Calculated properties

HSE06 on r2SCAN geometries predicts that an O atom (bonded to 1 In, 1 Ga and 2 Zn at 1.91 to 2.15 Å) in low-density amorphous InGaZnO<sub>4</sub> (5.53 g/cm³) (defect-free, melt-quenched sample 5) (remark: such values missed their lab check; a learned potential made the glass) has a ¹⁷O quadrupole coupling C_Q (eQV_zz/h) of 2.08 MHz.

LAK on r2SCAN geometries predicts that an O atom (bonded to 1 In, 1 Ga and 1 Zn at 1.83 to 2.02 Å) in amorphous In-Ga-Zn oxide (In:Ga:Zn = 4:2:3) (defect-free, quenched sample 2) (remark: such values missed their lab check; a learned potential made the glass) has a ¹⁷O quadrupole coupling C_Q (eQV_zz/h) of 4.47 MHz.

HSE06 on r2SCAN geometries gives an O atom (bonded to 4 In at 2.11 to 2.59 Å) (the lower in coupling of 2 such) in amorphous In2O3 (defect-free, quenched sample 4) (remark: such values missed their lab check; a learned potential made the glass) a ¹⁷O quadrupole coupling C_Q (eQV_zz/h) of -3.10 MHz.

r2SCAN predicts that an O atom (bonded to 4 Zn at 1.94 to 2.08 Å) in amorphous multicomponent oxide with In, Ga and Zn cations in a mole ratio of 1:1:4 (defect-free, melt-quenched sample 4) (remark: such values missed their lab check; a learned potential made the glass; the sign means little, as η is near 1) has a ¹⁷O quadrupole coupling C_Q (eQV_zz/h) of 3.38 MHz and an EFG tensor asymmetry of 0.94.

r2SCAN predicts that an O atom (bonded to 1 Ga and 2 Zn; 3.45 Å from the defect) at an O vacancy holding one H (charge +1; as H on metal; the missing O was bonded to 1 In, 1 Ga and 2 Zn; nearest metals Zn at 2.0 Å, Zn at 2.0 Å, In at 2.2 Å, Ga at 2.5 Å and Zn at 3.4 Å) in amorphous multicomponent oxide with In, Ga and Zn cations in a mole ratio of 1:1:2 (remark: such values missed their lab check; a learned potential made the glass) has a ¹⁷O quadrupole coupling C_Q (eQV_zz/h) of 4.44 MHz and an EFG tensor asymmetry of 0.38.

LAK on r2SCAN geometries predicts that an O atom (bonded to 3 In and 1 Zn; 3.33 Å from the defect) at an O vacancy (charge 0; the missing O was bonded to 1 In, 1 Ga and 1 Zn; nearest metals Zn at 1.5 Å, Ga at 1.7 Å, In at 2.7 Å, Zn at 3.2 Å and Zn at 3.4 Å) in amorphous multicomponent oxide with In, Ga and Zn cations in a mole ratio of 5:1:6 (remark: such values missed their lab check; a learned potential made the glass; it may ionize in a larger cell) has a ¹⁷O quadrupole coupling C_Q (eQV_zz/h) of 1.91 MHz.

LAK on r2SCAN geometries predicts that an O atom (bonded to 4 Zn; 3.46 Å from the defect) at an O vacancy holding two H (charge +2; as one H on metal and a hydroxyl; the missing O was bonded to 4 Zn; nearest metals Zn at 2.1 Å, Zn at 2.2 Å, Zn at 2.3 Å, Zn at 2.8 Å and Zn at 3.7 Å) in amorphous Ga-Zn oxide (Ga:Zn = 1:5) (remark: such values missed their lab check; a learned potential made the glass) has a ¹⁷O quadrupole coupling C_Q (eQV_zz/h) of 1.73 MHz.

LAK on r2SCAN geometries gives an O atom (bonded to 1 In, 1 Ga and 2 Zn at 1.87 to 2.24 Å) (the lower in coupling of 2 such) in amorphous multicomponent oxide with In, Ga and Zn cations in a mole ratio of 1:3:6 (defect-free, melt-quenched sample 3) (remark: such values missed their lab check; a learned potential made the glass) a ¹⁷O quadrupole coupling C_Q (eQV_zz/h) of -3.22 MHz.

r2SCAN predicts that an O atom (neighbours Ga at 1.87 Å (which has 4 O), In at 2.04 Å (4 O), In at 2.20 Å (4 O); 2.53 Å from the defect) at an O vacancy (charge 0; the missing O was bonded to 3 In; nearest metals In at 1.8 Å, In at 2.0 Å, In at 2.0 Å, Ga at 3.2 Å and In at 3.6 Å) in amorphous indium-gallium oxide (1:1 In:Ga) (remark: such values missed their lab check; a learned potential made the glass) has a ¹⁷O quadrupole coupling C_Q (eQV_zz/h) of 5.87 MHz and an EFG tensor asymmetry of 0.10.